First-principles data

With CCSD(T)//ωB97X-D3(BJ), we obtain for dissociative electron capture by gaseous MoF4Cl to give MoF3Cl + F⁻ (remark: not checked against measurements; some of this molecule's thresholds have a large triples correction) a thermodynamic threshold (T = 0 K) of 0.54 eV.
With ωB97M-V//ωB97X-D3(BJ), we obtain for the gas-phase dissociative ionization e⁻ + TaCl4(NMe2) → TaCl3(NMe2)⁺ + Cl + 2 e⁻ (remark: not checked against measurements) a thermodynamic threshold (T = 0 K) of 10.22 eV.
Calculations on the gas-phase dissociative ionization e⁻ + Si(O)MeF → SiOF + CH3⁺ + 2 e⁻ with r2SCAN-D4//ωB97X-D3(BJ) (remark: not checked against measurements) yield a thermodynamic threshold (T = 0 K) of 13.64 eV.
With B2GP-PLYP-D3(BJ)//ωB97X-D3(BJ), we obtain for I atom elimination from CdI2 upon gas-phase electron capture to leave the CdI⁻ anion (remark: not checked against measurements) a thermodynamic threshold (T = 0 K) of 0.42 eV.